Formula; Symmetry; Theory; Formation energy [eV/atom]
H2PbFe2As2O10; C2/m; DFT (PBE); -1.2
La2YAl3O9; P-3m1; MACE-MPA-0 (machine-learned potential); -3.4
CsTeSeO6; Imma; SevenNet-l3i5 (machine-learned potential); -0.9
NbWMo2Se8; Pmm2; PBE+D3(BJ); -0.7